perovskite SrHfO3 with 1 Bi for Sr and 1 Na for Sr in 8 formula units (lowest arrangement found, stress-free, space group P1) was studied in r²SCAN+rVV10 (remark: not checked against measurements; functionals give different space groups), where its mean bond length of Hf equals 2.078 Å, its shortest bond of Hf equals 2.018 Å, its effective coordination number of Hf equals 6, its largest displacement of Hf from its ideal site equals 0.10 Å and its largest displacement of O from its ideal site equals 0.54 Å.
Within r²SCAN+rVV10, a perovskite SrHfO3 supercell of 8 formula units with 1 Sr replaced by La and another 1 by Na (lowest arrangement found, stress-free, space group Pm) (remark: not checked against measurements) is found to have a mean bond length of Hf of 2.077 Å, a shortest bond of Hf of 2.047 Å, an effective coordination number of Hf of 6, a largest displacement of Hf from its ideal site of 0.05 Å and a largest displacement of O from its ideal site of 0.50 Å.